Computed values

We ran r²SCAN+SOC on Hf2Nb3Pt (R-3m) and found that its formation enthalpy is -0.38 eV/atom.